DFT results

Sc₃RhGaAl₂SnGe (No. 6) / LAK (remark: doubtful: it includes the strain energy of another functional's geometry) / energy relative to the composition-weighted average of Sc₃RhGaAl₂Ge₂ and Sc₃RhGaAl₂Sn₂ in their Amm2 forms: 9.617 meV/atom